DFT results

According to r2SCAN, an O atom (bonded to 1 Ga and 2 Zn; 1.57 Å from the defect) at interstitial H (charge +1; as a hydroxyl; nearest metals Zn at 2.5 Å, Ga at 2.5 Å, Ga at 2.5 Å, Ga at 2.6 Å and Zn at 2.8 Å) in amorphous GaZnO_x (Ga/Zn = 1/1) (remark: such values missed their lab check; a learned potential made the glass; includes a lasting rearrangement of the glass) has a quadrupole coupling C_Q of ¹⁷O of -4.01 MHz and a field-gradient asymmetry η of 0.83.
According to r2SCAN ΔSCF on HSE06 geometries, a Zn atom (bonded to 2 O at 1.91 to 1.93 Å and 1 N at 1.92 Å; bonded to the added N; 1.0 Å into the amorphous InGaZnO4 from the interface) at an O vacancy with 2 N in place of 2 O beside it (charge 0; 2.6 Å into the amorphous InGaZnO4 from the interface) in a stack of SiO2 on InGaZnO4 (both amorphous, model 2) (remark: atoms' shifts narrowly missed their lab check; one small model of the interface; includes a wider rearrangement of the stack; atoms move off their sites) has a core-level Zn 2p binding-energy shift (relative to the same atom without the defect) of -0.37 eV.
At the HSE06 ΔSCF on r2SCAN+rVV10 geometries level, a Cl atom (bonded to Si, and to Si of the surface; Cl-Si 2.18 Å, Cl-surface Si 2.19 Å; one of 2 alike) of intact adsorbed Si2Cl6 on bare (0001) β-Si3N4 (coverage 0.67 per nm²) (remark: not checked against measurements; the surface is metastable, as it has a lower form; partly dissociated, with a bond stretched by over 18%; at best metastable, as a reacted form is lower) shows a core-level Cl 2p3/2 binding-energy shift (relative to Cl bonded to Si in gaseous Si2Cl6) of -0.50 eV.
At the optB86b-vdW on r2SCAN geometries level, interstitial Sn in TaN in P-62m (remark: not checked against measurements; may not be converged with the cell's size; it pushes an atom of N off its site) shows a solution energy (against bulk Sn) of 11.09 eV.
At the r2SCAN+rVV10 level, a C atom (bonded to 3 H and N; one of 8 alike) of intact adsorbed Sn(NMe2)4 on dried amorphous SiO2, with strained, exposed Si and 1.4 free OH per nm² (coverage 0.69 per nm²) (remark: one small patch, and a learned potential made the glass; the surface is metastable, as it has a lower form) shows a shortest bond length C-H of 1.08 Å, a longest bond length C-H of 1.09 Å, a bond length C-N of 1.49 Å and a height above the adsorbate-free surface's top heavy atom of 1.1 Å.
According to LAK on r2SCAN geometries, a Ga atom (with a share of the trapped electrons; neighbours O at 1.84, 1.95 and 2.05 Å; nearest metal Ga at 2.63 Å; 1.49 Å from the defect) at an O vacancy (charge 0; the missing O was bonded to 3 Ga; nearest metals Ga at 1.5 Å, Ga at 1.5 Å, Ga at 2.4 Å, Ga at 3.0 Å and Ga at 3.0 Å) in amorphous InGaO_x (In/Ga = 1/2) (remark: such values missed their lab check; a learned potential made the glass) has a quadrupole coupling C_Q of ⁷¹Ga of -33.6 MHz and a field-gradient asymmetry η of 0.42.
At the HSE06 on r2SCAN+rVV10 geometries level, the tetragonal (P42/nmc) phase of ZrO2 doped with Ca on 6.25% of cation sites, with 3.12% of the O sites vacant for charge compensation (clamped to the polar phase's (111) plane at 0% biaxial strain, in its own lowest orientation, one quasi-random Zr30Ca2O62 cell) (remark: not checked against measurements; the polar phase is strongly distorted) shows a highest filled level relative to the polar Pca21 film's (aligned at the anions) of -0.11 eV and a lowest empty level relative to the polar Pca21 film's (aligned at the anions) of 0.12 eV.
According to PBEsol on HSE06 geometries, Y at the Hf position complexed with H at an interstitial site (Y_Hf–H_i) in tetragonal HfSiO4 in I4_1/amd, No. 141 (charge -1, spin 1/2, about C1 symmetry, nucleus: O with 1 Si at 1.65 Å and 2 Hf at 2.13 to 2.20 Å, 2.11 Å from the atom with the most spin) (remark: this charge is never the stable one; the sign means little, as η is near 1) has a quadrupole coupling eQVzz/h of ¹⁷O of 2.52 MHz.